PBE+D3 gives t-Se ((11-20)-plane biaxial strain: +3.6%) an energy relative to the unstrained structure of 10.91 meV/atom and an average in-plane normal stress (+ tensile, − compressive) of 2.058 GPa.

MACE-MPA-0+D3(BJ) (machine-learned potential) predicts that ordered ZnSn0.5Si0.5O3 [R3, No. 146] ((0001)-plane biaxial strain: +3%) has an energy relative to the unstrained structure of 22.64 meV/atom and an average in-plane normal stress (+ tensile, − compressive) of 11.29 GPa.

Stillinger-Weber (force field) gives 6H-ZnSe (ε_[1-100] = +1.5%, uniaxial) an energy relative to the unstrained structure of 1.193 meV/atom and a longitudinal stress in uniaxial tension (+) or compression (−) of 1.148 GPa.

MACE-MPA-0 (machine-learned potential) gives MnNi [R-3m, No. 166] ((0001) in-plane biaxial strain of +3%, no out-of-plane cell relaxation) an energy relative to the unstrained structure of 10.75 meV/atom and an average in-plane normal stress (+ tensile, − compressive) of 4.483 GPa.

GFN1-xTB (tight binding) predicts that ordered In0.5Al0.125Ga0.375P0.75As0.25 [Pm, No. 6] ((001) in-plane biaxial strain of -2.4%, no out-of-plane cell relaxation) has an energy relative to the unstrained structure of 13.81 meV/atom and an average in-plane normal stress (+ tensile, − compressive) of -4.011 GPa.

SevenNet-l3i5 (machine-learned potential) gives Ni11PdFe2Mn2 [Amm2, No. 38] ((100)-plane biaxial strain: -1%) an energy relative to the unstrained structure of 1.394 meV/atom and an average in-plane normal stress (+ tensile, − compressive) of -1.991 GPa.

PET-MAD-S 1.6 (machine-learned potential) gives 27R-SiC [R3m] (+3% biaxial strain in the (0001) plane) an energy relative to the unstrained structure of 30.33 meV/atom and an average in-plane normal stress (+ tensile, − compressive) of 14.93 GPa.

PET-MAD-S 1.6+D3(BJ) (machine-learned potential) gives CaPbHfTiO6 [I-4] (+2% biaxial strain in the (110) plane, other dimensions held) an energy relative to the unstrained structure of 10.86 meV/atom and an average in-plane normal stress (+ tensile, − compressive) of 6.254 GPa.

SevenNet-l3i5 (machine-learned potential) gives bcc W ((110) in-plane biaxial strain of -1.5%, no out-of-plane cell relaxation) an energy relative to the unstrained structure of 16.68 meV/atom and an average in-plane normal stress (+ tensile, − compressive) of -11.35 GPa.

MACE-MPA-0+D3(BJ) (machine-learned potential) gives Zr2BiNaO6 [R3, No. 146] ((10-10) in-plane biaxial strain of +2%, no out-of-plane cell relaxation) an energy relative to the unstrained structure of 8.744 meV/atom and an average in-plane normal stress (+ tensile, − compressive) of 4.773 GPa.

LDA gives MgLi6Cl8 [Fm-3m, No. 225] ((110)-plane biaxial strain: -0.75%) an energy relative to the unstrained structure of 0.676 meV/atom and an average in-plane normal stress (+ tensile, − compressive) of -0.591 GPa.

PBEsol gives In5As3Sb2 [I-4m2] (-0.8% biaxial strain in the (001) plane) an energy relative to the unstrained structure of 0.838 meV/atom and an average in-plane normal stress (+ tensile, − compressive) of -0.542 GPa.

PBEsol predicts that delafossite CuRhO2 [R-3m] (+1.6% uniaxial strain along [1-100], other dimensions held) has an energy relative to the unstrained structure of 1.676 meV/atom and a longitudinal stress in uniaxial tension (+) or compression (−) of 3.561 GPa.

MACE-MPA-0 (machine-learned potential) predicts that ZrHfN2O [Cm, No. 8] ((010) in-plane biaxial strain of +4.5%, no out-of-plane cell relaxation) has an energy relative to the unstrained structure of 62.41 meV/atom and an average in-plane normal stress (+ tensile, − compressive) of 15.76 GPa.

PBE+D3 gives a freestanding sheet of PbMgO2 (both in-plane lattice constants changed by +3%) an energy relative to the unstrained structure of 18.00 meV/atom and an average in-plane stress (tensile positive) of 2.219 N/m.

PET-OMat-S (machine-learned potential) predicts that Mg6SiSnGe [Imm2, No. 44] ((010)-plane biaxial strain: +0.8%) has an energy relative to the unstrained structure of 0.836 meV/atom and an average in-plane normal stress (+ tensile, − compressive) of 0.726 GPa.